DFT results

When an O atom (bonded to 3 In and 1 Zn at 2.08 to 2.18 Å) in InGaZnO$_4$ (amorphous, low density, 5.53 g/cm³) (defect-free quenched configuration #5) is calculated with HSE06 on r2SCAN geometries (remark: such values missed their lab check; a learned potential made the glass), the nuclear quadrupole coupling constant C_Q of ¹⁷O is 1.59 MHz.